magnesium oxide (MgO), Na_Mg–Ga_Mg pair, charge -1, spin 1/2, about C2v symmetry, nucleus: Mg with 6 O at 2.07 to 2.14 Å, 4.15 Å from the atom with the most spin, mean of 2 alike / PBEsol on HSE06 geometries (remark: this charge is never the stable one) / quadrupole coupling eQVzz/h of ²⁵Mg: -1.35 MHz / net spin on the atom (in its Voronoi cell): 0.010 electrons